Calculated properties

## Ir2ThB2C (space group No. 139)
DFT-r2SCAN results
volume: 12.9 Å3/atom

## NaZnP (space group P4/nmm)
optB86b-vdW results
crystallographic density D_x: 3.55 g cm⁻³
formation energy with respect to competing phases: 12 meV per atom

## Nb3Ag2TeS6 (space group No. 38)
DFT-r2SCAN results
net spin moment: 0.00 μ_B/atom

## ordered Cs1.5K0.5LiGaF6 (space group No. 115)
DFT-r2SCAN results
high-frequency relative permittivity: 2.24
min. optical phonon freq. (Γ point): -40 cm-1
maximum phonon frequency ω_max at Γ (with NAC): 522 cm-1